Calculated properties

- N vacancy near the interface of a SiO<sub>2</sub> layer on the polar faces of GaN, 5.9 Å into the GaN from interface 2, the N face, (000-1), of GaN against SiO2, at a site bonded to 4 Ga: HISS (remark: one site in one model; a metastable level in HSE06; the same calculation in HSE06 missed its lab check) E<sub>t</sub> − E<sub>v</sub> (+2/+1), GaN 0.76 eV
- N vacancy near the interface of a Si<sub>3</sub>N<sub>4</sub> layer on the polar faces of GaN, 4.0 Å into the amorphous Si3N4 from interface 2, the N face, (000-1), of GaN against Si3N4, at a site bonded to 3 Si: r2SCAN meta-GGA (remark: one site in one model; one charge is only metastable; the defect moves or rebonds away from this site; the same calculation in HSE06 missed its lab check) E<sub>t</sub> − E<sub>v</sub> (+1/-1), GaN 2.49 eV
- interstitial oxygen close to the interface between Al<sub>2</sub>O<sub>3</sub> and GaN(0001), 3.1 Å into the amorphous Al2O3 from interface 1, the Ga face, (0001), of GaN against Al2O3, bonded to 2 Al + 1 O at charge 0, bonded to 3 Al at charge -2: TASK (remark: one site in one model; a metastable level in HSE06; the same calculation in HSE06 missed its lab check) E<sub>t</sub> − E<sub>v</sub> (0/-1), GaN 0.44 eV, E<sub>t</sub> − E<sub>v</sub> (-1/-2), GaN 0.15 eV
- interstitial H near the interface of Al2SiO5 on GaN(0001), 5.1 Å into the GaN from interface 2, the N face, (000-1), of GaN against Al2SiO5, bonded to 1 Ga + 1 N at charge +1, bonded to 3 Ga at charge -1: TASK (remark: one site in one model; a metastable level in HSE06; the same calculation in HSE06 missed its lab check) E<sub>t</sub> − E<sub>v</sub> (0/-1), GaN 1.35 eV
- Ga vacancy (V_Ga) near the heterojunction of pseudomorphic Al<sub>0.5</sub>Ga<sub>0.5</sub>N with GaN(0001), 6.0 Å into the Al0.5Ga0.5N from interface 2, the N face, (000-1), of GaN against Al0.5Ga0.5N, at a site bonded to 4 N: HISS (remark: one site in one model; the defect moves or rebonds away from this site; the same calculation in HSE06 missed its lab check) E<sub>t</sub> − E<sub>v</sub> (+3/0), GaN 0.74 eV